DFT results

[ωB97X-D3(BJ)] gas-phase reaction WCl5 + Si(NH2)4 → W(NH2)Cl4 + SiCl(NH2)3, second reactant: a molecular model of an amino group; surface modeled: silicon nitride: d(W–N) of the new bond in the first product = 1.89 Å, MBO of the newly formed W–N bond in product 1 = 1.41, q_Hirshfeld(W) in product 1 = 0.55 e, newly formed Si–Cl bond distance in product 2 = 2.07 Å, Si–Cl Mayer bond order in the second product (new bond) = 1.10, net charge on Si in the second product from Hirshfeld population analysis = 0.44 e
[ωB97X-D3(BJ)] gaseous W(NH2)3⁻, triplet, anion of: triamidotungsten: W–N distance (center to ligand) = 1.986 Å, angle between two W–N bonds = 120 degrees
[ωB97X-D3(BJ)] the gas-phase reaction WCl5 + cyclo[NHSiH2NHSiH2] → W(cyclo[NSiH2NHSiH2])Cl4 + HCl, second reactant: a molecular model of a silazane ring of two Si; surface modeled: silicon nitride: d(W–N) of the new bond in the first product = 1.84 Å, MBO of the newly formed W–N bond in product 1 = 1.33, q_Hirshfeld(W) in product 1 = 0.57 e, newly formed H–Cl bond distance in product 2 = 1.28 Å, H–Cl Mayer bond order in the second product (new bond) = 0.99
[ωB97X-D3(BJ)] the gas-phase ligand exchange WF6 + SiH3N(CH3)2 → W(N(CH3)2)F5 + SiH3F: d(W–N) of the new bond in the first product = 1.91 Å, MBO of the newly formed W–N bond in product 1 = 1.33, q_Hirshfeld(W) in product 1 = 0.89 e, newly formed Si–F bond distance in product 2 = 1.61 Å, Si–F Mayer bond order in the second product (new bond) = 1.06, net charge on Si in the second product from Hirshfeld population analysis = 0.43 e
[DFT (r2SCAN)] Al (space group Fm-3m), pair of substitutional tungsten (replacing aluminum) and interstitial nitrogen atoms, 108-atom host supercell: W–N separation in the most stable configuration found = 4.29 Å